Computed values

RhPt3 (space group P4/mmm, no. 123) | DFT (r2SCAN) | ε_1 at 633 nm -24 | imaginary permittivity ε″ at 633 nm 25
TbAsS (space group Pnma, no. 62) | DFT (r2SCAN) | ε_2 at 3 eV excluding the intraband (Drude) term 7.7 | ε_2 at 5 eV excluding the intraband (Drude) term 9.8
AsTeSe (space group C2/m) | r²SCAN+rVV10 | hole DOS mass m_dh 0.55 mₑ | effective density of states for holes at room temperature 1e+19 cm⁻³ | energy spacing of the two uppermost valence bands 0.19 eV
K3CeNp2Te6 (space group C2/m) | r²SCAN+rVV10 | magnetization 0.24 T
Pa(SO4)2I (space group P-3m1, no. 164) | DFT (r2SCAN) | r²SCAN bandgap excluding SOC 1.04 eV
KCo2Cl6 (space group C2/c, no. 15) | r²SCAN+U+rVV10 | largest local spin moment inside an integration sphere 2.65 μB | energy difference E_non-AM − E_AM between the most stable non-altermagnetic and altermagnetic orders -1.0 meV per magnetic atom
HfTi2Ir (space group Immm, no. 71) | DFT (r2SCAN) (remark: metallic, and in good metals electrons carry most of the heat) | K/μ 2.20 | longitudinal wave speed c_L 4.71 km/s | v_t 2.51 km/s | average elastic wave velocity v_m 2.80 km/s | Debye temp. 324 K | minimum lattice thermal conductivity 0.81 W/m·K
Mg6InBi5 (space group P-1, no. 2) | r²SCAN+rVV10 | indium 5s density of states at the Fermi energy per eV per indium atom 0.048 | indium 5p density of states at the Fermi energy per eV per indium atom 0.78 | bismuth 6s density of states at the Fermi energy per eV per bismuth atom 0.014 | bismuth 6p density of states at the Fermi energy per eV per bismuth atom 0.46